| formula | system | functional | remark | Ti–As distance (7th nearest As among the neighbors of Ti and of its original site) [Å] | Ti–As bond-stretching force constant (7th closest As atom among the neighbours of Ti and of its original site) [eV/Å²] |
|---|---|---|---|---|---|
| c-BAs | titanium substituting for boron (TiB), charge 0, spin moment 1 μB, Ti off-site after relaxation, vacancy–interstitial-like geometry | r²SCAN | rough, as its electronic state depends on the k-points | 3.97 | 0.4 |